Simulation summary

ordered Mg0.25Hg0.75S0.75Te0.25 in P3m1 by PET-OMat-S (machine-learned potential) -> elastic constant C44 13.64 GPa, Poisson's ratio (Voigt–Reuss–Hill average) 0.349, longitudinal sound velocity vl (polycrystalline) 3.194 km/s, isotropic aggregate VS 1.540 km/s, elastic Debye temperature θD 169.2 K
krypton in Im-3m, pressurized to 2 GPa by rVV10 -> computed min. direct gap 6.937 eV; vs expt.: Kr (solid, Fm-3m) at ambient pressure: band gap 11.61 eV